formula; case; functional; remark; result
anatase TiO2; (101) film at +0.5% biaxial strain, space group C2/m, the ideal anatase cell's axes; DFT-PBEsol; the same calculation in PBEsol on the r2SCAN+rVV10 structure missed its lab check; "optical dielectric constant ε_opt (E ∥ a) 6.91; clamped-ion permittivity along the b axis 6.81; high-frequency dielectric constant along c 6.29"
P-substituted CoSi2(110) (one Co replaced in the terminating Co/Si plane); -; rev-vdW-DF2; this method missed its lab check on pure metals; "reaction energy for substituting P for Co, consuming PH3(g) and releasing 3/2 H2(g) and ferromagnetic Co(s) -0.13 eV; E_seg (vs. equivalent site 3.8 Å deep, negative when this site is preferred) -1.47 eV"
gas-phase DEA reaction GeHI3 + e⁻ → GeI3⁻ + H; -; B2GP-PLYP-D3(BJ)//ωB97X-D3(BJ); not checked against measurements; minimum energy thermochemically required for the reaction at 0 K -0.83 eV
the reaction NH3* + F* → NH2* + HF* on Si-terminated hexagonal MoSi2(10-11); -; rev-vdW-DF2; -; "TS N···H distance (bond cleavage) 1.49 Å; hydrogen-fluorine distance in the activated complex (bond being formed) 1.06 Å; absolute value of the transition-state imaginary frequency, frozen slab 133 cm⁻¹; q_Bader(ads) at the TS -0.78 e; zero-point energy contribution to the forward activation barrier -0.11 eV"
polar orthorhombic Pca2₁ HfO2 with an O vacancy at the 180° domain wall on (010); with the tetragonal pattern reversed and the polar layers in register, which is locally Pbca, charge +2, defect at (0.25, 0.75, 0.25) of the non-polar parent's cell, 3-fold O site, one defect per 53 Å² of wall, wall moving with oxygen staying in its cation tetrahedron; HSE06 on r2SCAN+rVV10 geometries; not checked against measurements; domain-wall motion barrier without the defect, for the same wall area 1.934 eV
a-InGaZnO4 cooled at a rate of 3 × 10¹² K/s; O atom (bonded to 3 In and 1 Ga at 1.90 to 2.23 Å), defect-free, melt-quenched sample 1; LAK on r2SCAN geometries; "such values missed their lab check; a learned potential made the glass; the sign means little, as η is near 1"; NQCC C_Q for ¹⁷O -2.90 MHz
amorphous SiO2 with 4.1 OH per nm²; "reaction O-H* + Hf(NMe2)4 → O-Hf(NMe2)3* + HNMe2 (Hf(NMe2)4 = tetrakis(dimethylamido)hafnium) at a full inhibitor layer of benzotriazole (bound by benzotriazole + OH* → C6H4N3* + H2O; 2.1 per nm²), less one molecule per cell,, 1.45 nm² cell, gas at 10 Pa"; transition-state theory on ωB97M-V//r2SCAN+rVV10; "not checked against measurements; one patch of a glass that a learned potential made; the reference layer relaxed to a lower form; the slab has a lower form; with estimated vibrations"; log10 of the forward rate constant from the adsorbed state (s⁻¹) at 250 °C 9.3
GaN (gallium mononitride); Sn replacing Ga, q = +1, defect density 1×10²⁰ cm⁻³, without phonon-carrier scattering; HSE06 (partly with r2SCAN force constants) + T-matrix and Boltzmann transport; the same calculation in r2SCAN missed its lab check on dopants that give free carriers; "average phonon-defect relaxation rate 1/τ at 1 THz, mass mismatch only 0.023 ns⁻¹; average phonon-defect relaxation rate 1/τ at 1.5 THz, mass mismatch only 0.13 ns⁻¹; average phonon-defect relaxation rate 1/τ at 2 THz, mass mismatch only 0.48 ns⁻¹; average phonon-defect relaxation rate 1/τ at 3 THz, mass mismatch only 4.4 ns⁻¹; average phonon-defect relaxation rate 1/τ at 4 THz, mass mismatch only 37 ns⁻¹; average phonon-defect relaxation rate 1/τ at 6 THz, mass mismatch only 22 ns⁻¹"